Calculated properties

| formula | symmetry | case | method | remark | result |
|---|---|---|---|---|---|
| Th3As4 | Pnma | - | r2SCAN+rVV10 | - | crystal density 8.78 g/cm3; energy relative to competing phases 164 meV/atom; cohesive energy Ec 5.87 eV per atom; DOS at EF 0.07 per eV per atom |
| Fe2CoNiP8 | P1 | - | r2SCAN meta-GGA | - | crystal density 5.06 g/cm3; energy relative to competing phases 42 meV/atom; cohesive energy Ec 4.24 eV per atom; DOS at EF 0.06 per eV per atom |
| CoScAlO4 | P2/m | - | r2SCAN+U | - | mean atomic volume 10.8 Å3/atom |
| TiNbIr2B5 | P-3m1 | (10-12) surface plane | r2SCAN meta-GGA | - | E_vac − EF 4.51 eV |
| NdHoSiO4Te | Pbcm | - | r2SCAN meta-GGA | 4f moments left out | net spin moment 0.00 Bohr magnetons per atom |
| Mo2N | C2/m | neutral N vacancy, N-rich | r2SCAN meta-GGA | - | formation enthalpy 1.48 eV |
| Cs2Ba4Ag2Au21 | C2/m | - | r2SCAN+rVV10 | - | crystal density 12.39 g/cm3; energy relative to competing phases 49 meV/atom; cohesive energy Ec 3.72 eV per atom; DOS at EF 0.43 per eV per atom |
| Sr23CuW7ReO48 | P-1 | - | r2SCANh | - | net spin moment 0.00 Bohr magnetons per atom |
| Ca3MgTe4 | I4/mmm | - | r2SCAN meta-GGA | - | crystal density 4.37 g/cm3; energy relative to competing phases 45 meV/atom; cohesive energy Ec 3.79 eV per atom |
| ZnAl2O4 spinel | Fd-3m | - | G0W0@r2SCAN, before the exciton | - | calculated fundamental gap from G0W0 without electron–hole interaction 7.19 eV |
| Li3Cu3P2Se8 | I-43m | - | r2SCAN+rVV10 | - | net spin moment 0.00 Bohr magnetons per atom |
| CdIn4As4Se | R3m | - | r2SCAN+rVV10 | - | crystal density 5.60 g/cm3; energy relative to competing phases 8 meV/atom; cohesive energy Ec 3.11 eV per atom |
| Tm2Rh3Ge | R-3m | (01-12) surface plane, alt. termination | r2SCAN meta-GGA | - | E_vac − EF 3.84 eV |
| KSnP | P63mc | (0001) surface plane | r2SCAN meta-GGA | may be polar | surface energy per unit area 0.45 J m-2 |
| ordered MgIn0.75Al1.25S4 | P-1 | (100) surface plane | r2SCAN+rVV10 | - | surface energy per unit area 0.64 J m-2 |
| NaPt2Al | P4/mmm | (001) surface | r2SCAN+rVV10 | - | surface energy per unit area 0.78 J m-2 |
| ScNiPt6 | Fm-3m | - | r2SCAN meta-GGA | - | rigidity modulus 88 GPa; tensile modulus 234 GPa |
| W6GeSi | P4mm | - | r2SCAN meta-GGA | - | heat of formation -0.02 eV per atom |
| LiSr2IrO6 | Cmc21 | - | r2SCAN meta-GGA | - | net spin moment 0.20 Bohr magnetons per atom |
| FeRhSi2 | P21 | - | r2SCAN meta-GGA | - | maximum atomic magnetic moment μ_max 1.53 Bohr magnetons; spontaneous magnetization 0.00 T; absolute value of the spin polarization at EF 0.00 %; energy gain of the FM state over the most stable alternative spin configuration -11 meV per magnetic atom |
| Gd2CrO6 | C2/c | - | r2SCAN meta-GGA | - | heat of formation -2.94 eV per atom |
| AgBi2Te4 | R-3m | - | r2SCAN meta-GGA | - | mean atomic volume 32.1 Å3/atom |
| LaOs2B2 | I4/mmm | (001) surface plane | r2SCAN+rVV10 | - | surface energy per unit area 1.46 J m-2 |
| Nb8AlSb5 | I422 | - | r2SCAN meta-GGA | - | heat of formation -0.29 eV per atom |